Calculated properties

rhombohedral YAlO3 (R-3c, No. 167) / HSE06 / calculated least direct gap 6.79 eV
rhombohedral KNaTa2O6 (R3m, No. 160) / HSE06 / calculated least direct gap 3.78 eV / calculated band gap with spin-orbit coupling 3.65 eV / density 6.92 g/cm³ / energy above competing phases 11 meV/atom
trigonal Ta2CSeS (P321, No. 150) / HSE06 / calculated least direct gap 0.41 eV
Rb2Ba4Mn5TeO18 (P-3m1) / r2SCAN+U / calculated least direct gap 2.83 eV